{"formula": "zircon-type LuCrO4", "xc": "HSE", "total magnetic moment per atom [μB per atom]": 0.2}
{"formula": "PdCuSn", "sg": "I4/mmm, #139", "case": "(001) slab, d_slab = 13.5 Å", "xc": "HSEsol", "remark": "doubtful: it includes the strain energy of another functional's geometry", "E_surf [J/m²]": 1.0}